gaseous NbCl5(PMe3)⁻, doublet, anion of: pentachloro(trimethylphosphine)niobium
functional: ωB97X-D3(BJ)
largest Cl-Nb-P angle: 172 degrees